Calculated properties

compound  space group  system  theory  result
intermetallic Hf₂Co₂In  -  film, in (100) orientation,, about 7 Å thick (on the ordered crystal's own axes)  DFT-r2SCAN  density of states within about 0.2 eV of the Fermi energy 0.741 states/eV per atom
NiSi2P3  Imm2  -  DFT-PBEsol  theoretical VBM–CBM gap 0.00 eV